Simulation summary

DFT-PBEsol run on (11-20) Al2InP2Sb surface in #156, 8.1 Å thick finished: γ_surf = 0.50 J m⁻²
DFT (r2SCAN) run on BaSi2 in P6/mmm, (10-11) surface, 14.5 Å film (remark: doubtful: the reference from which the result counts may be unsound) finished: γ_surf = 0.36 J m⁻²